Calculated properties

## Sc2In2N [R-3m]
DFT (r2SCAN) results
volume per atom: 19.0 Å³ per atom